Relaxed structures from a DFT study of these cases:
- methoxo(methyl)bis(methylcyclopentadienyl)hafnium adsorbed on bare amorphous HfO2
- the reaction Hf(MeCp)2Me(OMe) → Hf(MeCp)2(OMe)* + Me* (Hf(MeCp)2Me(OMe) = methoxo(methyl)bis(methylcyclopentadienyl)hafnium) on bare amorphous HfO2

They can include metastable forms and reference structures, such as a clean host or a free molecule. Learned potentials proposed many of the starting structures, and made any amorphous part.

A slab (C14H26Hf29O60), relaxed in r2SCAN+rVV10 with the first 49 atoms held:
129
Lattice="11.0452 0 0 -0.3012 10.8186 0 0 0 35" pbc="T T F"
H 3.936 6.808 6
O 4.146 7.474 6.655
H 0.503 1.544 7.021
H 2.618 3.776 7.006
O 1.034 0.885 7.479
O 1.971 3.436 7.627
H 6.892 8.544 7.691
O 1.544 9.102 7.87
O 9.528 8.735 8.066
Hf 3.057 7.979 8.209
H 4.377 10.627 8.22
O 2.018 6.307 8.3
O 4.565 9.685 8.312
O 6.901 8.256 8.61
Hf -0.088 9.996 8.558
O 10.165 4.413 8.75
Hf 2.333 1.742 8.914
O 4.261 1.958 8.916
Hf 1.026 4.792 8.981
H 6.879 6.044 8.958
O 9.872 0.572 9.287
O 6.962 5.309 9.578
O 7.57 2.533 9.751
Hf 8.725 8.243 9.782
O 1.72 0.124 9.932
Hf 5.617 9.168 10.042
O 1.548 3.061 10.13
Hf 8.717 4.309 10.109
O 3.958 7.954 10.117
Hf 5.618 2.347 10.356
O 9.403 6.454 10.39
O 10.53 9.066 10.431
O 5.564 0.263 10.567
Hf 8.797 1.012 10.78
O 7.66 9.826 10.836
O 0.983 5.385 10.872
O 5.046 4.194 10.951
O 6.887 7.56 10.973
O 9.74 2.813 11.216
Hf 6.206 5.764 11.69
O 1.466 8.172 11.661
Hf 0.732 10.249 11.7
Hf -0.152 6.857 11.828
Hf 0.517 3.438 11.92
O 7.726 4.499 11.956
O 4.279 2.08 12.061
O 6.846 1.814 12.203
Hf 3.387 7.977 12.179
O 5.192 9.052 12.168
O 9.974 0.182 12.267
O 4.157 6.142 12.328
O 1.005 1.495 12.36
O 10.325 5.061 12.619
O 2.831 10.207 12.568
Hf 5.114 0.314 12.691
Hf 3.972 3.981 12.71
O 9.4 8.077 12.826
Hf 7.361 8.715 12.753
O 2.002 4.17 13.166
O 6.737 6.885 13.418
Hf 7.464 3.1 13.621
O 5.748 4.402 13.617
O 6.661 10.453 13.56
O 0.456 9.881 13.731
Hf 10.768 1.039 14.012
O 0.46 6.877 13.996
O -0.034 3.126 14.201
O 3.014 8.103 14.251
O 8.798 1.677 14.353
O 3.789 2.904 14.445
Hf 10.394 5.152 14.608
O 4.471 0.217 14.655
O 8.41 4.699 14.665
Hf 10.176 8.544 14.772
Hf 2.292 10.12 14.753
O 7.918 8.665 14.918
O 1.603 1.227 15.037
Hf 1.95 3.284 15.03
Hf 7.931 0.011 15.236
O 6.396 2.433 15.203
Hf 7.531 6.459 15.194
O 3.423 5.208 15.391
O 9.651 10.45 15.39
Hf 2.135 6.733 15.464
Hf 5.115 3.973 15.706
O 9.523 6.768 15.658
O 0.928 4.95 15.865
O 0.947 8.686 15.967
O 6.265 5.553 16.313
Hf 4.82 0.77 16.617
O 6.67 0.047 16.699
O 2.917 10.291 16.721
O 4.333 2.66 16.994
H 11.019 0.62 17.286
O 2.776 7.388 17.269
H 4.847 7.273 17.351
H 1.594 1.298 17.548
H -0.183 6.548 17.658
H 9.396 8.816 17.682
C 0.858 0.584 17.934
H 3.994 5.82 17.89
C 3.97 6.913 17.889
Hf 1.476 9.31 17.961
C -0.129 7.336 18.393
C 10.149 8.523 18.402
H 5.362 9.293 18.768
H 0.545 0.949 18.915
H 4.018 7.255 18.92
H 5.876 1.12 18.954
C 4.966 0.549 19.123
H 3.254 3.032 19.058
H 1.888 5.584 19.125
C 4.587 9.962 19.111
C 0.716 7.337 19.52
C 10.513 9.266 19.544
C 3.777 1.069 19.732
C 3.334 9.59 19.659
H 10.098 10.214 19.84
C 3.458 2.5 19.991
C 1.567 6.196 19.967
H 3.126 8.612 20.073
C 2.685 10.803 20.076
C 0.472 8.545 20.222
H 4.295 3.015 20.472
H 2.451 6.52 20.519
H 2.051 0.063 20.609
H 2.586 2.59 20.64
H 0.993 5.551 20.639
H 0.952 8.836 21.144

A slab (C14H26Hf29O60), relaxed in r2SCAN+rVV10 with the first 49 atoms held:
129
Lattice="11.0452 0 0 -0.3012 10.8186 0 0 0 35" pbc="T T F"
H 3.936 6.808 6
O 4.146 7.474 6.655
H 0.503 1.544 7.021
H 2.618 3.776 7.006
O 1.034 0.885 7.479
O 1.971 3.436 7.627
H 6.892 8.544 7.691
O 1.544 9.102 7.87
O 9.528 8.735 8.066
Hf 3.057 7.979 8.209
H 4.377 10.627 8.22
O 2.018 6.307 8.3
O 4.565 9.685 8.312
O 6.901 8.256 8.61
Hf -0.088 9.996 8.558
O 10.165 4.413 8.75
Hf 2.333 1.742 8.914
O 4.261 1.958 8.916
Hf 1.026 4.792 8.981
H 6.879 6.044 8.958
O 9.872 0.572 9.287
O 6.962 5.309 9.578
O 7.57 2.533 9.751
Hf 8.725 8.243 9.782
O 1.72 0.124 9.932
Hf 5.617 9.168 10.042
O 1.548 3.061 10.13
Hf 8.717 4.309 10.109
O 3.958 7.954 10.117
Hf 5.618 2.347 10.356
O 9.403 6.454 10.39
O 10.53 9.066 10.431
O 5.564 0.263 10.567
Hf 8.797 1.012 10.78
O 7.66 9.826 10.836
O 0.983 5.385 10.872
O 5.046 4.194 10.951
O 6.887 7.56 10.973
O 9.74 2.813 11.216
Hf 6.206 5.764 11.69
O 1.466 8.172 11.661
Hf 0.732 10.249 11.7
Hf -0.152 6.857 11.828
Hf 0.517 3.438 11.92
O 7.726 4.499 11.956
O 4.279 2.08 12.061
O 6.846 1.814 12.203
Hf 3.387 7.977 12.179
O 5.192 9.052 12.168
O 9.959 0.183 12.282
O 4.158 6.142 12.309
O 1.016 1.49 12.371
O 10.3 5.048 12.596
O 2.833 10.194 12.575
Hf 5.106 0.295 12.674
Hf 3.969 3.977 12.705
Hf 7.38 8.72 12.74
O 9.414 8.092 12.829
O 2.007 4.146 13.145
O 6.77 6.894 13.416
Hf 7.428 3.12 13.626
O 5.747 4.449 13.596
O 6.667 10.443 13.564
O 0.489 9.929 13.723
O 0.448 6.833 13.948
Hf 10.772 1.037 14.01
O -0.059 3.103 14.148
O 3.062 8.143 14.284
O 8.762 1.677 14.369
O 3.803 2.951 14.487
O 4.463 0.299 14.605
Hf 10.361 5.122 14.58
O 8.374 4.708 14.693
Hf 10.272 8.562 14.788
Hf 2.327 10.06 14.811
O 7.934 8.674 14.947
Hf 1.935 3.25 15.004
O 1.574 1.225 15.132
O 6.29 2.549 15.234
Hf 7.582 6.548 15.202
Hf 7.697 10.794 15.221
O 3.436 5.371 15.31
O 9.71 10.463 15.434
Hf 1.988 6.751 15.454
Hf 5.069 4.283 15.691
O 9.582 6.775 15.661
O 0.913 4.865 15.778
O 0.999 8.665 15.816
Hf 5.012 1.206 16.363
O 6.258 5.779 16.354
O 6.763 0.297 16.658
O 3.235 10.372 16.774
O 4.355 3.013 17.009
H 1.024 1.809 17.408
H 6.111 8.903 17.368
C 1.752 6.726 17.682
H 4.15 7.138 17.74
H 0.667 6.58 17.774
H 0.409 10.067 17.913
H 2.416 2.611 18.18
H 2.245 5.908 18.218
H 1.975 7.665 18.182
C 5.595 8.721 18.296
C 1.49 2.058 18.364
C 4.537 7.81 18.488
O 4.833 0.943 18.574
Hf 3.433 10.054 18.736
C 0.936 10.334 18.82
H 0.811 2.718 18.911
H 7.377 0.23 18.985
C 1.729 0.801 19.136
H 6.173 2.414 19.118
C 5.238 1.968 19.465
H 4.481 2.753 19.502
C 5.86 9.374 19.523
C 4.103 7.918 19.829
H 7.927 9.756 19.821
C 6.986 10.314 19.784
H 1.049 8.396 19.914
C 1.301 9.443 19.863
H 3.316 7.342 20.288
C 2.424 0.692 20.371
H 5.398 1.552 20.463
C 4.918 8.896 20.462
H 7.176 0.007 20.74
C 2.024 10.179 20.828
H 2.916 1.504 20.885
H 4.867 9.195 21.499
H 2.44 9.788 21.743

A slab (C14H26Hf29O60), relaxed in r2SCAN+rVV10 with the first 49 atoms held:
129
Lattice="11.0452 0 0 -0.3012 10.8186 0 0 0 35" pbc="T T F"
H 3.936 6.808 6
O 4.146 7.474 6.655
H 0.503 1.544 7.021
H 2.618 3.776 7.006
O 1.034 0.885 7.479
O 1.971 3.436 7.627
H 6.892 8.544 7.691
O 1.544 9.102 7.87
O 9.528 8.735 8.066
Hf 3.057 7.979 8.209
H 4.377 10.627 8.22
O 2.018 6.307 8.3
O 4.565 9.685 8.312
O 6.901 8.256 8.61
Hf -0.088 9.996 8.558
O 10.165 4.413 8.75
Hf 2.333 1.742 8.914
O 4.261 1.958 8.916
Hf 1.026 4.792 8.981
H 6.879 6.044 8.958
O 9.872 0.572 9.287
O 6.962 5.309 9.578
O 7.57 2.533 9.751
Hf 8.725 8.243 9.782
O 1.72 0.124 9.932
Hf 5.617 9.168 10.042
O 1.548 3.061 10.13
Hf 8.717 4.309 10.109
O 3.958 7.954 10.117
Hf 5.618 2.347 10.356
O 9.403 6.454 10.39
O 10.53 9.066 10.431
O 5.564 0.263 10.567
Hf 8.797 1.012 10.78
O 7.66 9.826 10.836
O 0.983 5.385 10.872
O 5.046 4.194 10.951
O 6.887 7.56 10.973
O 9.74 2.813 11.216
Hf 6.206 5.764 11.69
O 1.466 8.172 11.661
Hf 0.732 10.249 11.7
Hf -0.152 6.857 11.828
Hf 0.517 3.438 11.92
O 7.726 4.499 11.956
O 4.279 2.08 12.061
O 6.846 1.814 12.203
Hf 3.387 7.977 12.179
O 5.192 9.052 12.168
O 9.921 0.189 12.31
O 4.148 6.142 12.317
O 0.97 1.493 12.379
O 2.815 10.211 12.502
O 10.298 5.043 12.61
Hf 5.072 0.288 12.652
Hf 3.906 3.992 12.661
Hf 7.374 8.722 12.743
O 9.438 8.083 12.819
O 1.955 4.16 13.202
O 6.77 6.878 13.434
O 5.704 4.426 13.613
O 6.649 10.441 13.587
Hf 7.364 3.09 13.675
O 0.467 9.915 13.766
O 0.5 6.81 13.893
Hf 10.727 1.049 14.035
O 3.039 8.161 14.244
O -0.086 3.101 14.267
O 3.786 2.942 14.365
O 8.685 1.648 14.457
O 4.469 0.234 14.569
Hf 10.36 5.069 14.59
O 8.36 4.676 14.709
Hf 10.225 8.565 14.772
O 7.951 8.672 14.847
Hf 2.307 10.161 14.879
O 1.547 1.254 15.093
Hf 2.012 3.256 15.144
Hf 7.561 6.517 15.235
O 6.216 2.509 15.33
O 3.427 5.413 15.312
Hf 1.957 6.813 15.281
Hf 7.61 10.735 15.277
O 9.655 10.446 15.438
O 9.571 6.755 15.597
Hf 4.991 4.215 15.653
O 0.937 4.977 15.839
O 0.982 8.49 15.906
O 6.234 5.648 16.347
Hf 4.733 1.139 16.424
H 4.608 8.231 16.622
O 2.965 10.663 16.689
O 6.242 10.809 16.718
O 3.762 2.964 16.761
H 8.17 2.673 17.092
H 7.042 8.068 17.18
H 8.556 9.034 17.197
H 3.019 8.237 17.396
H 4.124 6.815 17.542
C 4.057 7.904 17.511
H 9.682 0.462 17.823
C 7.726 8.664 17.807
C 7.986 2.863 18.151
H 6.963 3.229 18.247
O 5.305 1.201 18.447
H 8.653 3.673 18.464
H 8.181 7.986 18.533
C 9.08 0.581 18.715
C 4.603 8.485 18.778
Hf 6.456 10.333 18.838
C 8.213 1.655 18.995
H 3.443 1.742 19.196
H 6.262 7.086 19.237
H 3.271 10.195 19.177
C 4.508 1.888 19.399
H 4.71 2.962 19.352
C 5.686 7.952 19.524
C 4.098 9.583 19.504
C 8.767 10.504 19.819
H 9.344 9.597 19.9
C 7.631 1.4 20.266
H 4.723 1.534 20.408
C 5.86 8.722 20.684
C 4.883 9.754 20.67
C 8.192 0.211 20.786
H 6.922 2.042 20.767
H 4.724 10.483 21.448
H 6.592 8.542 21.455
H 7.67 10.599 21.75

A slab (C14H26Hf29O60), relaxed in r2SCAN+rVV10 with the first 49 atoms held:
129
Lattice="11.0452 0 0 -0.3012 10.8186 0 0 0 35" pbc="T T F"
H 3.936 6.808 6
O 4.146 7.474 6.655
H 0.503 1.544 7.021
H 2.618 3.776 7.006
O 1.034 0.885 7.479
O 1.971 3.436 7.627
H 6.892 8.544 7.691
O 1.544 9.102 7.87
O 9.528 8.735 8.066
Hf 3.057 7.979 8.209
H 4.377 10.627 8.22
O 2.018 6.307 8.3
O 4.565 9.685 8.312
O 6.901 8.256 8.61
Hf -0.088 9.996 8.558
O 10.165 4.413 8.75
Hf 2.333 1.742 8.914
O 4.261 1.958 8.916
Hf 1.026 4.792 8.981
H 6.879 6.044 8.958
O 9.872 0.572 9.287
O 6.962 5.309 9.578
O 7.57 2.533 9.751
Hf 8.725 8.243 9.782
O 1.72 0.124 9.932
Hf 5.617 9.168 10.042
O 1.548 3.061 10.13
Hf 8.717 4.309 10.109
O 3.958 7.954 10.117
Hf 5.618 2.347 10.356
O 9.403 6.454 10.39
O 10.53 9.066 10.431
O 5.564 0.263 10.567
Hf 8.797 1.012 10.78
O 7.66 9.826 10.836
O 0.983 5.385 10.872
O 5.046 4.194 10.951
O 6.887 7.56 10.973
O 9.74 2.813 11.216
Hf 6.206 5.764 11.69
O 1.466 8.172 11.661
Hf 0.732 10.249 11.7
Hf -0.152 6.857 11.828
Hf 0.517 3.438 11.92
O 7.726 4.499 11.956
O 4.279 2.08 12.061
O 6.846 1.814 12.203
Hf 3.387 7.977 12.179
O 5.192 9.052 12.168
O 9.977 0.172 12.273
O 4.144 6.143 12.341
O 1.011 1.484 12.363
O 2.854 10.203 12.521
Hf 5.208 0.302 12.607
O 10.297 5.055 12.577
Hf 3.991 3.954 12.728
Hf 7.402 8.707 12.746
O 9.388 8.065 12.807
O 2.02 4.161 13.147
O 6.715 6.903 13.405
O 5.734 4.442 13.643
O 6.704 10.439 13.574
Hf 7.422 3.097 13.661
O 0.508 9.875 13.812
Hf 10.753 1.033 14.014
O 0.43 6.872 13.968
O -0.08 3.129 14.14
O 8.745 1.653 14.4
O 2.918 8.193 14.356
O 4.515 0.426 14.45
O 3.78 2.952 14.55
Hf 10.323 5.145 14.555
O 8.341 4.669 14.678
Hf 2.429 10.288 14.715
Hf 10.19 8.522 14.858
O 7.92 8.648 14.933
Hf 1.9 3.342 15.01
O 1.559 1.303 15.063
O 6.289 2.497 15.221
Hf 7.491 6.482 15.183
Hf 7.666 10.757 15.285
O 9.685 10.463 15.401
O 3.338 5.26 15.502
Hf 1.983 6.81 15.542
O 9.451 6.706 15.6
Hf 5.039 4.158 15.792
O 0.852 4.949 15.798
Hf 4.961 1.09 16.309
O 0.568 8.222 16.287
O 6.219 5.691 16.382
O 3.157 10.601 16.536
O 6.65 0.137 16.7
H 0.595 0.35 17.157
O 4.484 2.844 17.158
H 8.938 8.417 17.333
H 10.405 5.104 17.42
H 4.344 6.48 17.512
O 2.402 7.217 17.525
H 9.608 9.998 17.77
H 1.796 1.357 17.931
H 2.328 4.71 17.946
C 0.923 0.73 18.124
C 3.673 7.057 18.147
C 9.49 8.967 18.107
H 4.128 8.037 18.315
C 10.566 5.562 18.375
H 2.979 9.83 18.416
H 0.118 1.345 18.533
Hf 0.475 7.973 18.594
H 8.642 6.598 18.754
H 1.49 3.46 18.86
C 1.837 4.496 18.895
H 8.825 8.987 18.975
C 9.633 6.337 19.087
H 3.567 6.544 19.104
C 2.181 9.727 19.131
C 0.977 10.457 19.076
C 0.686 5.401 19.172
H 2.591 4.552 19.681
C 2.117 8.832 20.229
C 0.165 10.003 20.151
C 10.221 6.71 20.309
C 0.473 6.131 20.357
H 10.219 10.366 20.375
H 2.9 8.167 20.556
C 0.88 9.039 20.878
H 9.754 7.306 21.076
H 1.174 6.199 21.175
H 0.538 8.534 21.766

A slab (C14H26Hf29O60), relaxed in r2SCAN+rVV10 with the first 49 atoms held:
129
Lattice="11.0452 0 0 -0.3012 10.8186 0 0 0 35" pbc="T T F"
H 3.936 6.808 6
O 4.146 7.474 6.655
H 0.503 1.544 7.021
H 2.618 3.776 7.006
O 1.034 0.885 7.479
O 1.971 3.436 7.627
H 6.892 8.544 7.691
O 1.544 9.102 7.87
O 9.528 8.735 8.066
Hf 3.057 7.979 8.209
H 4.377 10.627 8.22
O 2.018 6.307 8.3
O 4.565 9.685 8.312
O 6.901 8.256 8.61
Hf -0.088 9.996 8.558
O 10.165 4.413 8.75
Hf 2.333 1.742 8.914
O 4.261 1.958 8.916
Hf 1.026 4.792 8.981
H 6.879 6.044 8.958
O 9.872 0.572 9.287
O 6.962 5.309 9.578
O 7.57 2.533 9.751
Hf 8.725 8.243 9.782
O 1.72 0.124 9.932
Hf 5.617 9.168 10.042
O 1.548 3.061 10.13
Hf 8.717 4.309 10.109
O 3.958 7.954 10.117
Hf 5.618 2.347 10.356
O 9.403 6.454 10.39
O 10.53 9.066 10.431
O 5.564 0.263 10.567
Hf 8.797 1.012 10.78
O 7.66 9.826 10.836
O 0.983 5.385 10.872
O 5.046 4.194 10.951
O 6.887 7.56 10.973
O 9.74 2.813 11.216
Hf 6.206 5.764 11.69
O 1.466 8.172 11.661
Hf 0.732 10.249 11.7
Hf -0.152 6.857 11.828
Hf 0.517 3.438 11.92
O 7.726 4.499 11.956
O 4.279 2.08 12.061
O 6.846 1.814 12.203
Hf 3.387 7.977 12.179
O 5.192 9.052 12.168
O 9.945 0.189 12.285
O 4.16 6.132 12.327
O 0.994 1.5 12.376
O 2.822 10.179 12.508
Hf 5.112 0.283 12.631
O 10.305 5.058 12.605
Hf 3.994 3.959 12.732
Hf 7.38 8.724 12.748
O 9.417 8.088 12.836
O 2.022 4.14 13.156
O 6.758 6.892 13.411
Hf 7.44 3.099 13.633
O 5.747 4.427 13.632
O 6.671 10.449 13.567
O 0.469 9.942 13.75
Hf 10.743 1.045 14.025
O 0.494 6.829 13.954
O -0.07 3.138 14.174
O 3.052 8.12 14.3
O 8.751 1.664 14.408
O 4.454 0.246 14.507
O 3.79 2.89 14.551
Hf 10.361 5.145 14.59
O 8.376 4.703 14.693
Hf 10.25 8.574 14.786
O 7.9 8.667 14.943
Hf 2.301 10.151 14.883
Hf 1.914 3.31 15.018
O 1.524 1.279 15.124
O 6.299 2.474 15.189
Hf 7.554 6.522 15.193
Hf 7.625 10.781 15.268
O 3.396 5.261 15.381
O 9.658 10.451 15.437
Hf 2.024 6.81 15.459
O 9.549 6.786 15.621
Hf 5.077 4.165 15.743
O 0.899 4.948 15.851
O 0.97 8.595 15.869
Hf 4.9 1.094 16.283
O 6.244 5.715 16.352
O 6.598 0.131 16.687
O 3.073 10.672 16.67
H 4.575 7.123 16.9
O 4.491 2.884 17.13
H 3.825 8.717 17.291
O 2.589 7.046 17.535
C 3.905 7.665 17.57
H -0.151 9.832 17.677
H 10.629 5.572 17.991
H 10.301 7.302 18.01
H 2.594 4.01 18.231
H 5.065 5.378 18.597
C 10.64 6.465 18.623
H 4.326 7.596 18.575
H 2.417 9.836 18.559
C 10.559 9.797 18.713
H 9.622 9.24 18.771
H 10.648 0.006 19.024
C 2.418 4.448 19.201
H 9.896 6.317 19.414
Hf 1.646 6.857 19.401
C 1.955 9.36 19.417
H 0.274 4.026 19.614
C 0.564 9.216 19.595
C 4.872 5.194 19.653
H 5.365 4.249 19.898
C 1.213 4.447 19.935
C 3.417 5.095 19.973
H 5.356 5.984 20.231
C 2.611 8.791 20.542
H 3.677 8.771 20.72
C 0.358 8.538 20.825
C 1.444 5.121 21.156
C 2.806 5.515 21.176
H 10.442 8.263 21.235
C 1.612 8.305 21.424
H 0.714 5.304 21.931
H 3.312 6.033 21.977
H 1.778 7.828 22.377

A slab (C14H26Hf29O60), relaxed in r2SCAN+rVV10 with the first 49 atoms held:
129
Lattice="11.0452 0 0 -0.3012 10.8186 0 0 0 35" pbc="T T F"
H 3.936 6.808 6
O 4.146 7.474 6.655
H 0.503 1.544 7.021
H 2.618 3.776 7.006
O 1.034 0.885 7.479
O 1.971 3.436 7.627
H 6.892 8.544 7.691
O 1.544 9.102 7.87
O 9.528 8.735 8.066
Hf 3.057 7.979 8.209
H 4.377 10.627 8.22
O 2.018 6.307 8.3
O 4.565 9.685 8.312
O 6.901 8.256 8.61
Hf -0.088 9.996 8.558
O 10.165 4.413 8.75
Hf 2.333 1.742 8.914
O 4.261 1.958 8.916
Hf 1.026 4.792 8.981
H 6.879 6.044 8.958
O 9.872 0.572 9.287
O 6.962 5.309 9.578
O 7.57 2.533 9.751
Hf 8.725 8.243 9.782
O 1.72 0.124 9.932
Hf 5.617 9.168 10.042
O 1.548 3.061 10.13
Hf 8.717 4.309 10.109
O 3.958 7.954 10.117
Hf 5.618 2.347 10.356
O 9.403 6.454 10.39
O 10.53 9.066 10.431
O 5.564 0.263 10.567
Hf 8.797 1.012 10.78
O 7.66 9.826 10.836
O 0.983 5.385 10.872
O 5.046 4.194 10.951
O 6.887 7.56 10.973
O 9.74 2.813 11.216
Hf 6.206 5.764 11.69
O 1.466 8.172 11.661
Hf 0.732 10.249 11.7
Hf -0.152 6.857 11.828
Hf 0.517 3.438 11.92
O 7.726 4.499 11.956
O 4.279 2.08 12.061
O 6.846 1.814 12.203
Hf 3.387 7.977 12.179
O 5.192 9.052 12.168
O 9.938 0.17 12.288
O 4.143 6.122 12.341
O 0.975 1.495 12.367
O 2.826 10.187 12.502
Hf 5.115 0.282 12.624
O 10.289 5.043 12.576
Hf 7.378 8.724 12.743
Hf 3.952 3.947 12.755
O 9.413 8.077 12.84
O 1.993 4.133 13.211
O 6.747 6.897 13.415
Hf 7.423 3.096 13.633
O 6.666 10.441 13.57
O 5.718 4.424 13.656
O 0.474 9.915 13.751
O 0.489 6.843 13.902
Hf 10.746 1.037 14.01
O 10.957 3.121 14.244
O 3.055 8.131 14.269
O 8.753 1.659 14.381
O 4.454 0.301 14.494
Hf 10.334 5.127 14.544
O 3.738 2.964 14.649
O 8.357 4.703 14.702
Hf 10.247 8.583 14.78
O 7.928 8.675 14.934
Hf 2.34 10.167 14.884
O 1.536 1.226 15.083
O 6.295 2.447 15.165
Hf 1.854 3.27 15.21
Hf 7.549 6.533 15.195
Hf 7.648 10.785 15.254
Hf 1.975 6.817 15.364
O 9.679 10.459 15.453
O 3.418 5.364 15.602
O 9.558 6.786 15.617
Hf 5.078 4.191 15.782
O 0.86 5.04 15.771
O 0.993 8.545 15.89
Hf 4.964 1.081 16.29
O 6.276 5.724 16.378
O 6.658 0.128 16.697
H 9.896 2.715 16.691
O 3.13 10.648 16.659
O 4.672 2.857 17.189
H 0.935 1.045 17.271
H 8.287 2.724 17.396
O 1.466 3.055 17.425
H 9.739 5.541 17.355
C 9.352 2.631 17.635
H 2.588 6.107 17.589
H 0.849 6.712 17.552
H 9.52 1.631 18.037
C 1.398 1.722 17.985
H 2.394 1.35 18.217
C 1.689 6.382 18.166
C 9.852 5.071 18.318
H 4.729 5.659 18.469
C 9.752 3.694 18.601
H 1.961 7.216 18.814
H 0.786 1.73 18.896
H 3.974 3.047 19.049
Hf 1.134 4.38 19.067
C 10.126 5.77 19.519
C 4.445 5.897 19.494
H 4.092 6.928 19.521
H 10.254 6.837 19.611
C 3.386 3.555 19.801
C 10.026 3.537 19.987
C 3.444 4.944 20.053
H 5.361 5.847 20.09
H 10.016 2.6 20.528
C 10.212 4.827 20.555
H 2.159 1.941 20.734
C 2.414 2.987 20.663
C 2.474 5.234 21.051
C 1.869 4.023 21.45
H 2.257 6.217 21.447
H 10.39 5.047 21.594
H 1.12 3.903 22.215

A slab (C14H26Hf29O60), relaxed in r2SCAN+rVV10 with the first 49 atoms held:
129
Lattice="11.0452 0 0 -0.3012 10.8186 0 0 0 35" pbc="T T F"
H 3.936 6.808 6
O 4.146 7.474 6.655
H 0.503 1.544 7.021
H 2.618 3.776 7.006
O 1.034 0.885 7.479
O 1.971 3.436 7.627
H 6.892 8.544 7.691
O 1.544 9.102 7.87
O 9.528 8.735 8.066
Hf 3.057 7.979 8.209
H 4.377 10.627 8.22
O 2.018 6.307 8.3
O 4.565 9.685 8.312
O 6.901 8.256 8.61
Hf -0.088 9.996 8.558
O 10.165 4.413 8.75
Hf 2.333 1.742 8.914
O 4.261 1.958 8.916
Hf 1.026 4.792 8.981
H 6.879 6.044 8.958
O 9.872 0.572 9.287
O 6.962 5.309 9.578
O 7.57 2.533 9.751
Hf 8.725 8.243 9.782
O 1.72 0.124 9.932
Hf 5.617 9.168 10.042
O 1.548 3.061 10.13
Hf 8.717 4.309 10.109
O 3.958 7.954 10.117
Hf 5.618 2.347 10.356
O 9.403 6.454 10.39
O 10.53 9.066 10.431
O 5.564 0.263 10.567
Hf 8.797 1.012 10.78
O 7.66 9.826 10.836
O 0.983 5.385 10.872
O 5.046 4.194 10.951
O 6.887 7.56 10.973
O 9.74 2.813 11.216
Hf 6.206 5.764 11.69
O 1.466 8.172 11.661
Hf 0.732 10.249 11.7
Hf -0.152 6.857 11.828
Hf 0.517 3.438 11.92
O 7.726 4.499 11.956
O 4.279 2.08 12.061
O 6.846 1.814 12.203
Hf 3.387 7.977 12.179
O 5.192 9.052 12.168
O 9.959 0.183 12.28
O 4.158 6.141 12.31
O 1.017 1.49 12.371
O 10.299 5.048 12.595
O 2.833 10.194 12.574
Hf 5.108 0.295 12.674
Hf 3.971 3.976 12.705
Hf 7.38 8.72 12.74
O 9.414 8.092 12.829
O 2.008 4.145 13.145
O 6.77 6.895 13.416
Hf 7.429 3.119 13.626
O 5.747 4.449 13.597
O 6.667 10.443 13.565
O 0.487 9.929 13.721
O 0.448 6.832 13.948
Hf 10.77 1.035 14.009
O -0.062 3.102 14.143
O 3.061 8.144 14.285
O 8.762 1.675 14.37
O 3.802 2.955 14.495
O 4.463 0.303 14.602
Hf 10.36 5.122 14.579
O 8.374 4.708 14.694
Hf 10.272 8.563 14.789
Hf 2.329 10.061 14.809
O 7.934 8.674 14.947
Hf 1.929 3.245 15.002
O 1.569 1.224 15.133
O 6.292 2.549 15.232
Hf 7.584 6.549 15.202
Hf 7.695 10.794 15.222
O 3.441 5.382 15.324
O 9.709 10.463 15.435
Hf 1.986 6.751 15.458
Hf 5.072 4.289 15.693
O 9.583 6.775 15.661
O 0.914 4.862 15.774
O 0.998 8.668 15.815
Hf 5.015 1.211 16.363
O 6.263 5.782 16.358
O 6.763 0.296 16.661
O 3.226 10.383 16.768
O 4.374 3.02 17.017
H 0.999 1.879 17.416
H 6.095 8.906 17.389
C 1.726 6.721 17.681
H 4.116 7.151 17.733
H 0.641 6.571 17.765
H 0.388 10.136 17.871
H 2.444 2.629 18.146
H 2.217 5.901 18.217
H 1.944 7.657 18.186
C 5.565 8.723 18.309
C 1.504 2.11 18.358
C 4.501 7.817 18.487
O 4.823 0.947 18.574
Hf 3.409 10.068 18.731
C 0.911 10.386 18.785
H 0.867 2.794 18.924
H 7.36 0.21 19.006
C 1.719 0.842 19.119
H 6.179 2.396 19.136
C 5.231 1.968 19.469
H 4.486 2.765 19.492
C 5.82 9.371 19.54
C 4.052 7.923 19.823
C 1.251 9.479 19.824
C 6.947 10.306 19.814
H 0.982 8.436 19.863
H 7.882 9.741 19.88
H 3.256 7.351 20.271
C 2.401 0.71 20.359
H 5.367 1.552 20.47
C 4.865 8.894 20.468
H 7.119 0.015 20.759
C 1.973 10.196 20.804
H 2.899 1.51 20.886
H 4.803 9.192 21.505
H 2.372 9.79 21.721
